Calculated properties

We ran HSE06 on a Bi substitutional on Te (next to 3 Sc) in Sc$_{2}$GeSb$_{2}$Te$_{7}$ in P$\bar{3}$m1, No. 164 (on 1 of 21 sublattice sites) and found that its calculated HOMO-LUMO energy gap ΔE$_{HL}$ is 0.000 eV.
We ran optB88-vdW on a neutral As vacancy (next to 2 Al and 2 Ga) in Ga5AlN4As2 in Cm (36-atom cell) and found that its calculated HOMO-LUMO energy gap ΔE$_{HL}$ is 0.000 eV.